La3NiPt2Sn2Zn in Amm2, orthorhombic; MACE-MPA-0 (machine-learned potential); bulk modulus: 79 GPa
Ge3Si in P3m1, trigonal, boron incorporated on the silicon sublattice (B_Si) (site 1 of 4), on 1 of 12 sublattice sites; r2SCAN; lattice constant a: 3.928 Å; lattice constant c: 25.92 Å; mean distance from the doped site to its 4 nearest neighbours: 2.131 Å; change in volume per atom: -1.781 %